Simulation summary

Calculations on Al3Ga3P4Sb2 (Pmm2, #25) with DFT (r2SCAN) (remark: doubtful) yield a CBM effective mass of 0.33 m₀.

With SG4, we obtain for Al4BrClI2S4 (P1, #1) a CBM effective mass of 0.55 m₀.

Calculations on Ti5Si (Cmmm) with hybrid DFT (HSE06) yield a density of electronic states g(E) within roughly 0.4 eV on either side of the Fermi level of 0.689 states/eV per atom.

With BEEF-vdW, we obtain for Al2Si (P-3m1, #164) (remark: without LO-TO splitting) a highest Γ-point phonon frequency of 315 cm^-1.

With hybrid DFT (HSE06), we obtain for Co2RhSiY2 (C2/m, #12) (remark: without LO-TO splitting) a highest Γ-point phonon frequency of 333 cm^-1.

Calculations on AgLiS (Cmme, #67) with DFT (PBEsol) yield a lowest optical phonon frequency at Γ (imaginary shown as negative) of 45.76 cm^-1, a mean electronic dielectric constant ε∞ of 5.938 and a long-wavelength refractive index n∞ averaged over polarisation directions of 2.437.

Calculations on ordered In0.4Ga0.6Sb (I-4m2, #119) with PET-MAD-S 1.6+D3(BJ) (machine-learned potential) yield an elastic constant C44 of 32.09 GPa, a Poisson's ratio (Hill) of 0.278, a theoretical Vickers hardness (Hv, empirical model) of 3.682 GPa, a polycrystalline longitudinal elastic wave velocity vl of 3.747 km s⁻¹, an aggregate shear-wave velocity VS of 2.077 km s⁻¹ and a Debye temperature from elastic constants of 219.8 K.

Calculations on NiZn5 (R32, #155) with DFT (r2SCAN) (remark: without LO-TO splitting) yield a highest Γ-point phonon frequency of 239 cm^-1.

With hybrid DFT (HSE06), we obtain for Al2Fe7 (P-3m1, #164) a density of electronic states g(E) within roughly 0.2 eV on either side of the Fermi level of 0.318 states/eV per atom, a spin polarization P close to the Fermi level of -20.93 % and a largest local spin magnetic moment μ_spin of 3.040 Bohr magnetons.

Calculations on Sc4Co (I4/m) (-0.5% biaxial strain in the (100) plane) with hybrid DFT (HSE06) yield a density of electronic states g(E) within roughly 0.2 eV on either side of the Fermi level of 0.807 states/eV per atom, an E(ε) − E(0) of 0.239 meV atom⁻¹ and a mean biaxial stress (tension positive) of -0.261 GPa.

With hybrid DFT (HSE06), we obtain for Ru3Zn2Si (Cmmm) a bulk modulus of 218 GPa.

Calculations on HfN2RuTi2 (Pm, #6) with hybrid DFT (HSE06) yield a formation energy of -1.04 eV atom⁻¹.

With DFT (r2SCAN), we obtain for AlIn2N4Sc (R-3m, #166) a hole eff. mass (directional harmonic avg.) of 0.593 m₀.

Calculations on YAP (AlO3Y) (+2.4% uniaxial strain along [100], other dimensions held) with DD-r²SCANH yield a computed smallest direct gap of 8.661 eV.

With DFT (PBEsol), we obtain for AlGa3AsSb3 (Pmm2) a shear modulus (VRH average) of 33.14 GPa, a Hill-averaged Young's modulus of 83.13 GPa, a Poisson's ratio (Hill) of 0.254, a theoretical Vickers hardness (Hv, empirical model) of 5.005 GPa and a polycrystalline longitudinal elastic wave velocity vl of 4.401 km s⁻¹.

With r²SCAN-L, we obtain for γ'-CMo (P63/mmc, #194) (on the lattice of MoN) a density of electronic states g(E) within roughly 0.2 eV on either side of the Fermi level of 0.338 states/eV per atom.